alpha-alane (aluminum hydride), (11-20) surface plane, 9.0 Å film | HSE06@PBE | electron affinity χ: 4.28 eV
Ta2O5 (tantalum pentoxide) in Cmmm, (100) surface plane, 9.7 Å film | DFT-PBE | electron affinity χ: 3.83 eV [expt.: Ta2O5 (phase not stated): electron affinity = 3.3 eV]
(11-20)-oriented CaCd2As2 surface in P-3m1, 4.5 Å film | PBE+D3 | electron affinity χ: 3.65 eV
(100)-oriented MgCu2O3 surface in Pmmn, 8.0 Å film | DFT-PBEsol | electron affinity χ: 4.38 eV